First-principles data

According to r2SCAN meta-GGA, Zn₂Ga₃Al₃ (C2/m, #12) has a volume of 16.0 Å³/atom.